Calculated properties

At the r2SCAN+U level, FrK2O4V (I-42m) shows a per-atom electron population of the occupied K(3p) states of 6.0, a band center ε_3p − E_VBM of occupied K states of -11.88 eV, a per-atom electron population of the occupied V(3d) states of 3.0, a band center ε_3d − E_VBM of occupied V states of -2.39 eV, a per-atom electron population of the occupied O(2p) states of 5.0 and a band center ε_2p − E_VBM of occupied O states of -1.35 eV.
At the r²SCAN level, Cd2K2O7Si2 (P-31m) shows a per-atom electron population of the occupied K(3p) states of 6.0, a band center ε_3p − E_VBM of occupied K states of -12.41 eV, a per-atom electron population of the occupied Cd(4d) states of 9.9, a band center ε_4d − E_VBM of occupied Cd states of -6.32 eV, a per-atom electron population of the occupied Si(3p) states of 0.9 and a band center ε_3p − E_VBM of occupied Si states of -4.02 eV.
At the r2SCAN+rVV10 level, BrF (P2_12_12_1) shows a per-atom electron population of the occupied Br(4p) states of 4.3, a band center ε_4p − E_VBM of occupied Br states of -2.42 eV, a per-atom electron population of the occupied F(2p) states of 5.4 and a band center ε_2p − E_VBM of occupied F states of -3.33 eV.
At the r²SCAN level, AsNNb3 (Cmcm) shows a per-atom electron population of the occupied N(2p) states of 4.0 and an occupied N 2p band centre relative to E_F of -6.27 eV.